Simulation summary

PBEsol gives In4GaP2As3(100) (C2) (4.7 Å thick layer) a work function Φ of 4.2 eV. PBEsol predicts that Ti3Nb2Al2(0001) (R-3m) (6.7 Å thick layer) has a work function Φ of 3.3 eV.